Simulation summary

In4NAs3 [No. 115], silicon atom occupying a nitrogen lattice site, substitution level 1/4 by r2SCAN meta-GGA -> a 4.204 Å, lattice parameter c 11.58 Å, average distance from the impurity site to the 4 nearest atoms 2.621 Å, relative change in volume per atom 3.865 %
IrIn6Se2S [No. 1], tin atom occupying an indium lattice site (site 6 of 6), x_Sn = 5.56% by DFT (PBEsol) -> a 6.656 Å, unit cell dimension b 6.724 Å, lattice parameter c 7.614 Å, average distance from the impurity site to the 4 nearest atoms 2.652 Å, relative change in volume per atom 1.313 %
Sc5Te3 [No. 193], zirconium atom occupying a scandium lattice site (5-fold site), substitution level 1/20 by r2SCAN meta-GGA -> a 8.524 Å, lattice parameter c 5.781 Å, average distance from the impurity site to the 5 nearest atoms 2.980 Å, relative change in volume per atom -0.171 %
Ba2MgCu3Sb4 [No. 21], platinum atom occupying a copper lattice site (4-fold site), substitution level 1/9 by r2SCAN meta-GGA -> a 6.682 Å, unit cell dimension b 6.693 Å, lattice parameter c 11.19 Å, average distance from the impurity site to the 4 nearest atoms 2.772 Å, relative change in volume per atom 0.212 %
Ga5Al3N7P [No. 156], indium atom occupying a gallium lattice site (site 3 of 5), substitution level 1/15 by r2SCAN meta-GGA -> a 3.249 Å, lattice parameter c 21.35 Å, average distance from the impurity site to the 4 nearest atoms 2.136 Å, relative change in volume per atom 1.364 %
RuCu5 [No. 6] by r2SCAN meta-GGA -> a 2.475 Å, unit cell dimension b 4.266 Å, lattice parameter c 6.890 Å, density ρ 9.714 g/cm³, mean NN distance 2.475 Å, average nearest-neighbor distance around Ru (CN = 12) 2.583 Å
SrCaRh2Ge2 [P4mm], Cd substituting for Ca, 1 in 4 by r2SCAN meta-GGA -> a 4.171 Å, lattice parameter c 7.405 Å, average distance from the impurity site to the 8 nearest atoms 3.051 Å, relative change in volume per atom -1.372 %
NbRh2Cu [No. 123] by r2SCAN meta-GGA -> a 3.978 Å, lattice parameter c 3.547 Å
CrSi4P4 [P1] by DFT (PBEsol) -> a 4.931 Å, unit cell dimension b 5.614 Å, lattice parameter c 6.157 Å
Co2Pd9Au [P4/mmm], Fe substituting for Co, 1 in 8 by DFT (PBEsol) -> a 3.843 Å, lattice parameter c 11.56 Å, average distance from the impurity site to the 12 nearest atoms 2.696 Å, relative change in volume per atom 0.156 %
tetragonal BaWO4, sodium atom occupying a barium lattice site, substitution level 1/8 by r2SCAN meta-GGA -> a 5.633 Å, lattice parameter c 12.53 Å, average distance from the impurity site to the 8 nearest atoms 2.707 Å, relative change in volume per atom -1.578 %
PdGeS [No. 29], thallium atom occupying a germanium lattice site, substitution level 1/8 by r2SCAN meta-GGA -> a 5.969 Å, unit cell dimension b 5.986 Å, lattice parameter c 5.942 Å, average distance from the impurity site to the 4 nearest atoms 2.628 Å, relative change in volume per atom 2.486 %
Zr4CuP [P4/mcc] by r2SCAN meta-GGA -> a 6.497 Å, lattice parameter c 5.359 Å
SrYF5 [No. 15], bromine atom occupying a fluorine lattice site (2-fold site), substitution level 1/20 by HSE06 hybrid DFT -> a 4.612 Å, unit cell dimension b 15.72 Å, lattice parameter c 5.849 Å, average distance from the impurity site to the 2 nearest atoms 2.812 Å, relative change in volume per atom 8.966 %
TaIr2Ga [No. 123] by r2SCAN meta-GGA -> a 2.895 Å, lattice parameter c 7.062 Å
Sr2ScO3F [No. 129] by HSE06 hybrid DFT -> a 4.046 Å, lattice parameter c 12.87 Å, density ρ 4.526 g/cm³, mean NN distance 2.197 Å, shortest interatomic distance 1.989 Å
monoclinic InVO4 [C2/m], P substituting for O (site 1 of 5), 1 in 32 by HSE06 hybrid DFT -> a 10.38 Å, unit cell dimension b 9.605 Å, lattice parameter c 7.128 Å, mean nearest-neighbor distance dNN of the dopant site 2.239 Å, relative change in volume per atom 3.849 %
Bi2SSeCl2 [No. 156], yttrium atom occupying a bismuth lattice site (next to 3 Cl and 3 Se), substitution level 1/8 by HSE06+D3 -> a 4.067 Å, lattice parameter c 12.43 Å, average distance from the impurity site to the 6 nearest atoms 2.760 Å, relative change in volume per atom 0.093 %
1T-SiTe2, palladium atom occupying a silicon lattice site, substitution level 1/9 by r²SCAN+rVV10 -> a 3.793 Å, lattice parameter c 6.704 Å, average distance from the impurity site to the 6 nearest atoms 2.702 Å, relative change in volume per atom -0.810 %
ScHf2Co4Si4 [No. 12] by r2SCAN meta-GGA -> a 7.456 Å, unit cell dimension b 12.52 Å, lattice parameter c 3.751 Å
TiTa2AlC2 [No. 194] by r2SCAN meta-GGA -> a 3.083 Å, lattice parameter c 18.83 Å
CuMn2Se4 [No. 141] by r2SCAN meta-GGA -> a 7.392 Å, lattice parameter c 10.46 Å
Sn5SiGe6 [No. 1] by r2SCAN meta-GGA -> a 4.265 Å, unit cell dimension b 7.411 Å, lattice parameter c 11.32 Å
Mo2SSe3 [No. 25] by r²SCAN+rVV10 -> a 3.271 Å, unit cell dimension b 12.96 Å, lattice parameter c 5.664 Å
SrO2 [No. 63] by DFT (PBEsol) -> a 5.158 Å, unit cell dimension b 8.150 Å, lattice parameter c 4.859 Å
TaWSi4 [No. 12], germanium atom occupying a silicon lattice site (next to 5 Si, 4 Ta and 1 W), substitution level 1/24 by r2SCAN meta-GGA -> a 12.59 Å, unit cell dimension b 3.245 Å, lattice parameter c 8.615 Å, average distance from the impurity site to the 10 nearest atoms 2.676 Å, relative change in volume per atom 0.459 %
CdIn11Al4Sb16 [No. 82] by r2SCAN meta-GGA -> a 9.097 Å, lattice parameter c 25.93 Å
GaAl5P5As [No. 156], germanium atom occupying an aluminum lattice site (site 4 of 5), substitution level 1/20 by r2SCAN meta-GGA -> a 3.901 Å, lattice parameter c 19.05 Å, average distance from the impurity site to the 4 nearest atoms 2.412 Å, relative change in volume per atom 0.134 %
alpha-PbO2-type SnO2 [Pbcn], Lu substituting for Sn, 25% Lu by r2SCAN meta-GGA -> a 4.816 Å, unit cell dimension b 5.839 Å, lattice parameter c 5.318 Å, average distance from the impurity site to the 6 nearest atoms 2.199 Å, relative change in volume per atom 5.022 %
MnFe2Ge3 [Cmmm], In substituting for Ge (site 2 of 2), 1 in 18 by r2SCAN meta-GGA -> a 4.988 Å, unit cell dimension b 8.700 Å, lattice parameter c 4.157 Å, average distance from the impurity site to the 6 nearest atoms 2.622 Å, relative change in volume per atom 1.437 %
Fe6CoPd [R-3m] by DFT (PBEsol) -> a 4.044 Å, lattice parameter c 19.87 Å
Nb5Si3 [Fmmm], V substituting for Si (10-fold site), 1 in 12 by r2SCAN meta-GGA -> a 9.332 Å, unit cell dimension b 9.328 Å, lattice parameter c 11.93 Å, average distance from the impurity site to the 10 nearest atoms 2.792 Å, relative change in volume per atom 0.775 %